{"formula": "hexagonal CdHOBr", "sg": "P6_3mc, No. 186", "xc": "AM05", "mean atomic volume [Å³/atom]": 16}
{"formula": "monoclinic ordered Ge0.25Si0.75", "sg": "P2/m, No. 10", "xc": "HSE06", "mean atomic volume [Å³/atom]": 21}
{"formula": "M-fergusonite LuNbO4", "case": "uniaxial strain ∥ [100]: +2.4%", "xc": "MACE-MPA-0+D3(BJ) (machine-learned potential)", "mean atomic volume [Å³/atom]": 12}
{"formula": "orthorhombic Pb3ZnSeTe3", "sg": "Amm2, No. 38", "xc": "r²SCAN", "mean atomic volume [Å³/atom]": 33}
{"formula": "BaSr3SnGe3", "sg": "Pmm2", "xc": "vdW-DF-cx", "mean atomic volume [Å³/atom]": 31}
{"formula": "cubic Ba2ZrPtO6", "sg": "Fm-3m, No. 225", "xc": "GGA-PBEsol", "mean atomic volume [Å³/atom]": 14}
{"formula": "orthorhombic Ta3PtN", "sg": "Pmmm, No. 47", "xc": "r²SCAN", "mean atomic volume [Å³/atom]": 15}
{"formula": "orthorhombic In2GaBAs4", "sg": "Pmm2, No. 25", "xc": "HSE06", "mean atomic volume [Å³/atom]": 23}
{"formula": "rhombohedral MgCdZnTeO6", "sg": "R3, No. 146", "xc": "SevenNet-l3i5 (machine-learned potential)", "mean atomic volume [Å³/atom]": 12}
{"formula": "monoclinic Ta3AgAu2", "sg": "C2/m, No. 12", "xc": "r²SCAN", "mean atomic volume [Å³/atom]": 17}
{"formula": "AgInTe2O8", "sg": "C2/m", "case": "-1.5% biaxial strain in the (001) plane", "xc": "r2SCAN+SOC", "mean atomic volume [Å³/atom]": 16}
{"formula": "hexagonal ordered NbSe0.75S0.25", "sg": "P-6m2, No. 187", "case": "at 5 GPa", "xc": "GGA-PBEsol", "mean atomic volume [Å³/atom]": 16}
{"formula": "monoclinic Ga3In2N4Sb", "sg": "Cm, No. 8", "xc": "HSE03", "mean atomic volume [Å³/atom]": 16}
{"formula": "orthorhombic Ag2In", "sg": "Cmcm, No. 63", "case": "(001) biaxial strain, ε = +0.75%", "xc": "HSE06", "mean atomic volume [Å³/atom]": 19}
{"formula": "Rb2MoCl4Br2", "sg": "I4/mmm", "xc": "AM05", "mean atomic volume [Å³/atom]": 31}
{"formula": "hexagonal CaRh3InGe", "sg": "P-6m2, No. 187", "xc": "optB88-vdW", "mean atomic volume [Å³/atom]": 19}
{"formula": "orthorhombic Ga2AlSb3", "sg": "Cmc2_1, No. 36", "xc": "BEEF-vdW", "mean atomic volume [Å³/atom]": 31}
{"formula": "hexagonal BaRh3Sn2", "sg": "P6/mmm, No. 191", "xc": "SevenNet-0 (machine-learned potential)", "mean atomic volume [Å³/atom]": 22}
{"formula": "In2GaAlSbAs2P", "sg": "Cm", "xc": "HSE06", "mean atomic volume [Å³/atom]": 26}
{"formula": "Cu2Sc2STe3", "sg": "C2", "xc": "LDA", "mean atomic volume [Å³/atom]": 22}
{"formula": "orthorhombic Ti4SiCN2", "sg": "Pmm2, No. 25", "xc": "PET-OMat-S (machine-learned potential)", "mean atomic volume [Å³/atom]": 13}
{"formula": "orthorhombic GeGa2O4", "sg": "Ama2, No. 40", "case": "(010) biaxial strain, ε = +1%", "xc": "GFN1-xTB (tight binding)", "mean atomic volume [Å³/atom]": 16}
{"formula": "Ga5N3As2", "sg": "R3m", "case": "-1% biaxial strain in the (10-10) plane", "xc": "r²SCAN", "mean atomic volume [Å³/atom]": 15}
{"formula": "cubic Sr3AsBr3", "sg": "Pm-3m, No. 221", "xc": "r²SCAN", "mean atomic volume [Å³/atom]": 35}